Computed values

polar orthorhombic (Pca21) Hf0.5Zr0.5O2 with Gd on 6.25% of the cation sites and compensating vacancies on 1.56% of the O sites ((111) film at -3% biaxial strain, one quasi-random Hf15Zr15Gd2O63 cell) was studied in r2SCAN+rVV10 (remark: not checked against measurements; 4f levels left out), where its theoretical band gap (counting any defect levels) equals 3.8 eV. An O atom (neighbours In at 2.05 Å (which has 6 O), In at 2.10 Å (5 O), In at 2.19 Å (6 O), In at 2.28 Å (5 O)) in amorphous InGaZnO_x (In/Ga/Zn molar ratio 1/2/1) (non-defective cell, melt-quench realization 3, spectrum broadened by 1 eV, photon energies calibrated using the experimental ZnO peak) was studied in LAK with a full core hole on r2SCAN geometries (remark: not checked against measurements; a learned potential made the glass), where its O K-edge XANES peak height (absolute cross section, peak 1 of 3) equals 1.16 Mb, its σ_abs at O K-edge peak 2 of 3 equals 0.66 Mb and its O K-edge XANES intensity at the top of peak 3 of 3 (as a cross section) equals 0.70 Mb. solid Ti(C5Me5)(C6H13N2)(Me)2 (C6H13N2 has SMILES CCN=C(C)[N-]CC) (molecular crystal, space group P212121, 4 formula units per primitive cell, hypothetical packing copied from the Hf analogue) was studied in rev-vdW-DF2, where its average length of the Ti–N bonds equals 2.142 Å, its average length of the Ti–C bonds equals 2.322 Å, its closest intermolecular H···H contact equals 2.17 Å, its shortest intermolecular C···H distance equals 2.81 Å and its closest intermolecular C···C contact equals 3.65 Å. Within ωB97M-V//r2SCAN+rVV10, the reaction O-H* + MoO2Cl2 → O-MoO2Cl* + HCl at a full inhibitor layer of butylphosphonic acid (bound by BuPO3H2 + OH* → PC4H10O3* + H2O; 3.4 per nm²) on amorphous SiO2 with 4.1×10¹⁴ OH/cm² (1.45 nm² of surface per supercell) (remark: not checked against measurements; an unconfirmed saddle; one patch of a glass that a learned potential made; the slab has a lower form) is found to have a transition-state energy relative to the separated reactants of 1.10 eV and a surface reaction barrier starting from the adsorbed state of 2.04 eV. an intermediate of the gas-phase silylation Ir(acac)(CO)2 + Si2H6 → Ir(SiH3)(CO)2 + SiH3OC(CH3)(CHC(CH3)(O)) (singlet, whose only reacting bonds are the old Ir-O and the new Ir-Si; acac: acetylacetonate) was studied in ωB97X-D3(BJ), where its Si–O distance (bond formed in the reaction) equals 3.04 Å and its Si-O MBO (bond formed on reaction) equals 0.04. Within PBEsol + Landauer transport, Cl at the Σ3 (112)[1-10] symmetric tilt grain boundary (coherent twin) in bcc Mo (solute in place of Mo, solute density per area 1.37 nm⁻²) (remark: the same calculation in r2SCAN missed its lab check on pure metals' clean boundaries) is found to have an additional specific resistance due to the solute of 0.136 fΩ m², a resistance–area product (RA) of 0.778 fΩ m², a R̄ of 49.1 % and an areal Landauer conductance of 0.6311 ×10¹⁵ S/m². Within PBEsol on r2SCAN+rVV10 geometries, a Pca2_1 Hf0.5Zr0.5O2 (111) slab in vacuum (5 cation layers) (polarization along the c axis, alternating Hf/Zr layers, OH⁻ added to the positive side and H⁺ to the negative side, 2 of each per 45 Å² surface cell) (remark: not checked against measurements; it may have no barrier to the lower form; sensitive to the arrangement of H; only metastable) is found to have a vacuum level on the side the polarization points toward minus that on the opposite side of 0.26 eV. Within r2SCAN on r2SCAN+rVV10 geometries, intact adsorbed HfCl4 on bare amorphous InGaZnO4 (coverage 0.86 per nm²) (remark: one small patch, and a learned potential made the glass) is found to have a change in vacuum level on adsorption (after minus before) of 0.42 eV. Within PBE0-D3(BJ), the gas-phase reaction Mo(C6H6)(CO)3 → Mo(CO)3 + C6H6 (remark: not checked against measurements) is found to have a bond dissociation energy at 298 K (as an enthalpy) of 250.0 kJ/mol and a ΔS of reaction at T = 298 K and p = 1 bar of 169 J/(mol K). Within optB88-vdW//rev-vdW-DF2, the (102) surface of RhSi (Pnma) (outer planes as cut: Si/Rh/Si/RhSi at depths of 0.0/0.3/0.4/0.8 Å, axes: 5.6 × 3.1 × 6.4 Å) (remark: not checked against measurements) is found to have an E_vac − EF of 4.9 eV. Within r2SCAN, Al diffusion along the Σ17 (410)[001] symmetric tilt grain boundary in fcc Cu (remark: this method missed its lab check; may depend on the cell's width) is found to have a total activation energy for diffusion along [1-40] of 1.40 eV, an activation energy difference relative to bulk diffusion, along the easiest direction of -1.15 eV and a difference between grain-boundary and bulk activation energies plus segregation energy (lowest-barrier direction) of -1.31 eV. Within harmonic transition-state theory on rev-vdW-DF2, the reaction SiH4* + I* → SiH3* + HI* on Si-terminated ZrSi2(021) (axes c < a < b) (remark: this method missed its lab check on barriers) is found to have a log10(kf/s⁻¹) at 200 °C, per site at unit coverages of -3.7, a log10(kf/s⁻¹) at 300 °C, per site at unit coverages of -1.1, a log10(kf/s⁻¹) at 400 °C, per site at unit coverages of 0.8 and a log10 of the reverse rate coefficient in s⁻¹ per surface site at 300 °C, for unit coverages of the reacting species of 4.4. Ru at an interstitial site (Ru_i) in Si (lowest-energy structure taken separately for each charge) was studied in r2SCAN (remark: one charge would lose its carrier to a band), where its acceptor ionization energy (0/1-) equals 0.79 eV, its pressure coefficient of the energy separation from the VBM up to the (0/-1) level equals -17 meV/GPa and its d(EC − ET)/dp, 0/-1 level equals -1 meV/GPa. In the lab, Si (Fd-3m) shows a defect level below the conduction band of 0.14 eV (single crystal, for Ru, acceptor, interstitial, DLTS). Within one-shot HSE06 on r2SCAN+rVV10 orbitals and geometries, a free-standing (100) film of 6 cation layers cut from rutile (P42/mnm) TiO2 (2×2 cell, with 3 × (O replaced by NH) on each face per 54 Å² cell) (remark: this method missed its lab check; sensitive to the arrangement of H; the k-mesh can miss a band edge) is found to have an ionization energy (IE) from the bulk VBM to the higher of the two faces' vacuum levels of 6.92 eV and a bulk-based ionization potential (IP) of the surface with lower E_vac of 6.89 eV. Within scalar-relativistic MP2, an isolated pair of neutral Tc and Lu atoms (lowest electronic state found, spin-unrestricted) (remark: unlike r2SCAN's) is found to have a N↑ − N↓ at 0.4 Å separation of 2. gaseous Ti(C5Me5) (name: (pentamethylcyclopentadienyl)titanium) was studied in binary-encounter-Bethe (BEB) theory on Hartree-Fock orbitals with an ωB97M-V threshold (remark: not checked against measurements; Hartree-Fock's electronic state may differ from DFT's; a ground state's spin is unsure), where its total electron ionization (EI) cross-section maximum equals 28.2 Å² and its electron energy at the ionization cross section maximum equals 70 eV. the gas-phase reaction MoOF3 + H2 → Mo(O)HF2 + HF was studied in transition-state theory on ωB97M(2)//PBE0-D3(BJ) (remark: not checked against measurements), where its log10 k_eff (s⁻¹) per molecule at 100 Pa co-reactant pressure and 200 °C equals -7.0, its log10 k_eff (s⁻¹) per molecule at 100 Pa co-reactant pressure and 300 °C equals -5.1 and its log10 k_eff (s⁻¹) per molecule at 100 Pa co-reactant pressure and 400 °C equals -3.8. LuAu2 (I4/mmm) was studied in r2SCAN + Boltzmann transport with electron-phonon scattering (remark: this method missed its lab check), where its electrical resistivity due to phonon scattering at 295 K, current along a equals 8.76 uOhm cm, its electrical resistivity due to phonon scattering at 295 K, current along c equals 7.07 uOhm cm, its phonon-limited electrical resistivity at 295 K from the direction-averaged conductivity equals 8.11 uOhm cm and its λ_mfp at 295 K, from ρλ/ρe-ph equals 19.0 nm. Within HSE06 on r2SCAN geometries, an O atom (bonded to 3 Ga; 2.67 Å from the defect) at an O vacancy holding one H (charge -1; as H on metal; the missing O was bonded to 3 Ga; nearest metals Ga at 2.1 Å, Ga at 2.2 Å, Ga at 2.3 Å, Ga at 3.1 Å and Ga at 3.7 Å) in amorphous In-Ga-O with In:Ga = 1:5 (remark: such values missed their lab check; a learned potential made the glass; metals trap two of the electrons, and in HSE06 such forms are almost never as stable as charge +1; includes a lasting rearrangement of the glass) is found to have an electric quadrupole coupling constant C_Q of the O-17 nucleus of 5.10 MHz. Within optB88-vdW//r2SCAN+rVV10, the reaction Ru(PhEt)(Et-chd) → Ru(PhEt)* + Et-chd* (Ru(PhEt)(Et-chd) = (1-ethyl-1,4-cyclohexadiene)(ethylbenzene)ruthenium) at a full inhibitor layer of trimethoxy(propyl)silane (bound by Si(nPr)(OMe)3 → SiC5H13O2* + CH3O*; 1.7 per nm²), less one molecule per cell, on bare TiN(100) (1.78 nm² cell) (remark: not checked against measurements) is found to have a reaction energy from the separated reactants to the adsorbed products of -2.14 eV. CH3CH2CH2* -> CH3CH2CH* + H* on PtSi(011) with Si termination, in the b < a < c setting was studied in rev-vdW-DF2 (remark: this method missed its lab check; the barrier may be too low, as DFT didn't follow the whole path), where its activation barrier relative to the adsorbed reactant equals 1.71 eV. Migration of the O interstitial in TiAl (P4/mmm) (along the axis of easiest diffusion, little anisotropy) was studied in r2SCAN+rVV10 + harmonic transition-state theory on rescaled r2SCAN geometries and vibrations (remark: not checked against measurements; run without spin, though r2SCAN would give the crystal moments; a lower path may have been missed; reaching this path from the most stable site may cost more), where its log₁₀ D (D in m²/s) at 100 °C equals -23.9, its log₁₀ D (D in m²/s) at 400 °C equals -15.9, its log₁₀ D (D in m²/s) at 800 °C equals -12.2, its apparent activation energy of the diffusion coefficient at 400 °C equals 1.33 eV and its log₁₀ of the diffusivity prefactor in m²/s at 400 °C equals -6.0. CCHCHC/W(110) was studied in optB88-vdW//rev-vdW-DF2 (remark: the same calculation in rev-vdW-DF2 missed its lab check), where its formation energy referenced to gas-phase CH4 and H2 equals 2.72 eV. gaseous SiOFBr (name: bromofluorooxosilicon) was studied in binary-encounter-Bethe (BEB) theory on Hartree-Fock orbitals with an ωB97M-V threshold (remark: not checked against measurements), where its total electron ionization (EI) cross-section maximum equals 7.95 Å² and its electron energy at the ionization cross section maximum equals 84 eV.